Simulation summary

When ZrTi$_2$VC$_4$ in Pmmm, orthorhombic is calculated with PBE, the ΔH$_f$ is -0.7 eV per atom.

When Sc3InN4 in Cmmm (+2% uniaxial strain along [001]) is calculated with PBE, the volume is 12 Å3/atom.

We ran HSE06@PBE on MgZn$_5$O$_6$ in Cm, monoclinic (uniaxially strained by +3.6% along [001]) and found that its computed bandgap is 2.7 eV.

We ran LDA on KAgBr$_2$ in P$\bar{3}$m1, trigonal ((0001) biaxial strain, ε$_∥$ = +1.5%, ε$_⊥$ = 0) and found that its computed direct band gap is 2.089 eV.

We ran PBEsol on cuprite (dicopper oxide) and found that its CBM effective mass is 0.94 m_e. As measured, it has an electron mass of 0.99 m_e (cuprite, polaron mass, before polaron correction).

When SnSiC$_2$ in Pmm2, orthorhombic is calculated with PBEsol, the density is 4.820 g/cm³, the average nearest-neighbor distance is 1.836 Å, the a is 2.613 Å, the b-axis length is 3.058 Å, the c-axis length is 7.364 Å and the mean bond length between the Sn site and its 2 nearest neighbours is 2.348 Å.

We ran PBEsol on reidite (zirconium(IV) silicate) (under biaxial strain of +1% in the (001) plane) and found that its computed bandgap is 4.0 eV. Experimentally, unstrained ZrSiO4 (amorphous) has a band gap of 6.0 eV.

We ran LDA on TaNb$_2$N$_3$ in Cm, monoclinic and found that its electronic DOS in a window of about ±0.2 eV centered on the Fermi energy is 0.089 states/eV per atom.

When tetragonal lead titanium oxide in P4mm, tetragonal (under biaxial strain of -1.5% in the (110) plane) is calculated with PBEsol, the a is 3.863 Å, the density is 8.168 g/cm³, the average nearest-neighbor distance is 2.001 Å, the min. Pb–1NN distance is 2.518 Å, the distance from Pb to its farthest first-shell neighbor is 2.794 Å and the (110) out-of-plane strain is 0.865 %. Experiment gives unstrained PbTiO3 (macedonite, tetragonal perovskite, P4mm) a density of 7.82 g/cm³. Experiment gives unstrained PbTiO3 (tetragonal, P4mm) a = 3.897, c = 4.144 Å.

When Sc$_2$H$_3$P$_3$O$_9$ in P6$_3$/m, hexagonal is calculated with PBE, the CBM effective mass is 1.96 m_e.

When Y$_2$OSe$_2$ in Pnma, orthorhombic is calculated with MACE-MPA-0+D3(BJ) (machine-learned potential), the volume is 21 Å3/atom.

When SiSe2 in P6222 is calculated with HSE06@PBE, the computed direct band gap is 1.846 eV.

We ran PET-OMat-S (machine-learned potential) on BaCaZr$_2$O$_6$ in Imm2, orthorhombic (uniaxially strained by -0.75% along [100]) and found that its volume is 14 Å3/atom.

When CrMoCSi in R3m, rhombohedral is calculated with SevenNet-l3i5 (machine-learned potential), the lowest Γ-point phonon frequency excluding acoustic modes (imaginary reported as negative) is 108.6 cm-1.

When YInAlAs3 in I4mm is calculated with PBE, the volume is 23 Å3/atom.

When Sn$_3$Ge in C2/c, monoclinic (under biaxial strain of -3.6% in the (001) plane) is calculated with GFN1-xTB (tight binding), the strain energy is 30.23 meV per atom and the average in-plane stress (tensile positive) is -6.920 GPa.